DFT results

According to the study of a defect in HSE06 (with r2SCAN's lattice and size correction), a substitutional Tc impurity at the Zr site in hafnium zirconium oxide (Hf<sub>7</sub>ZrO<sub>16</sub>) (P-1, #2) has a HSE06 donor charge transition level below the conduction band minimum of 3.78 eV, a defect acceptor charge transition level (CTL) relative to E<sub>V</sub> from the HSE06 hybrid functional of 4.34 eV and a HSE06 trap depth of the deepest defect level, relative to the nearest band edge of 1.85 eV.
At the the study of a defect in HSE06 (with r2SCAN+rVV10's lattice and size correction) level, As on Bi's site in orthorhombic BiSbSe3 (Pnma) shows a HSE06 donor charge transition level below the conduction band minimum of 1.12 eV and a HSE06 trap depth of the deepest defect level, relative to the nearest band edge of 0.32 eV.
At the the study of a defect in HSE06 (with r2SCAN's lattice and size correction) level, a substitutional Y impurity at the Sr site in potassium strontium uranium oxide (K<sub>4</sub>SrU<sub>3</sub>O<sub>12</sub>) (Im-3m, #229) shows a HSE06 donor charge transition level below the conduction band minimum of 1.41 eV and a HSE06 trap depth of the deepest defect level, relative to the nearest band edge of 1.41 eV.
According to the study of a defect in HSE06 (with r2SCAN's lattice and size correction), the Na interstitial in calcium molybdenum oxide (Ca<sub>2</sub>MoO<sub>5</sub>) (C2, #5) has a HSE06 donor charge transition level below the conduction band minimum of 0.80 eV and a HSE06 trap depth of the deepest defect level, relative to the nearest band edge of 0.80 eV.
According to the study of a defect in HSE06 (with r2SCAN+rVV10's lattice and size correction), a substitutional Sc impurity at the Ca site in calcium bismuth oxide (Ca<sub>2</sub>Bi<sub>10</sub>O<sub>17</sub>) (P1, #1) has a HSE06 donor charge transition level below the conduction band minimum of 0.62 eV, a defect acceptor charge transition level (CTL) relative to E<sub>V</sub> from the HSE06 hybrid functional of 2.95 eV and a HSE06 trap depth of the deepest defect level, relative to the nearest band edge of 0.62 eV.
At the the study of a defect in HSE06 (with r2SCAN's lattice and size correction) level, a Ti-on-Sc antisite in scandium titanium oxide (Sc<sub>2</sub>TiO<sub>5</sub>) (Cmc2<sub>1</sub>, #36) shows a HSE06 donor charge transition level below the conduction band minimum of 1.15 eV and a HSE06 trap depth of the deepest defect level, relative to the nearest band edge of 1.15 eV.
According to the study of a defect in HSE06 (with r2SCAN's lattice and size correction), the F interstitial in Mg<sub>2</sub>SnGeN<sub>4</sub> (Pmn2<sub>1</sub>, #31) has a HSE06 donor charge transition level below the conduction band minimum of 1.92 eV, a defect acceptor charge transition level (CTL) relative to E<sub>V</sub> from the HSE06 hybrid functional of 0.83 eV and a HSE06 trap depth of the deepest defect level, relative to the nearest band edge of 0.83 eV.
At the the study of a defect in HSE06 (with r2SCAN's lattice and size correction) level, V on Mg's site in Mg5CdS6 (C2/m) shows a HSE06 donor charge transition level below the conduction band minimum of 1.89 eV and a HSE06 trap depth of the deepest defect level, relative to the nearest band edge of 1.18 eV.
According to a hydrogen-like model (on r2SCAN's band mass), an As-on-Be antisite in Be<sub>2</sub>Ge<sub>2</sub>As<sub>3</sub>P (C2, #5) (remark: a hydrogen-like estimate) has a HSE06 donor charge transition level below the conduction band minimum of 0.04 eV.
At the the study of a defect in HSE06 (with r2SCAN's lattice and size correction) level, a substitutional As impurity at the S site in AgBS<sub>2</sub> (I-42d, #122) shows a HSE06 donor charge transition level below the conduction band minimum of 2.76 eV, a defect acceptor charge transition level (CTL) relative to E<sub>V</sub> from the HSE06 hybrid functional of 1.34 eV and a HSE06 trap depth of the deepest defect level, relative to the nearest band edge of 1.34 eV.
At the the study of a defect in HSE06 (with r2SCAN's lattice and size correction) level, the Se interstitial in BeZnSi<sub>2</sub>P<sub>4</sub> (I-4, #82) shows a HSE06 donor charge transition level below the conduction band minimum of 1.49 eV and a HSE06 trap depth of the deepest defect level, relative to the nearest band edge of 0.47 eV.
According to the study of a defect in HSE06 (with r2SCAN's lattice and size correction), Cl on O's site in CaTiGeO5 (C2/c) has a HSE06 donor charge transition level below the conduction band minimum of 0.49 eV, a defect acceptor charge transition level (CTL) relative to E<sub>V</sub> from the HSE06 hybrid functional of 4.03 eV and a HSE06 trap depth of the deepest defect level, relative to the nearest band edge of 0.49 eV.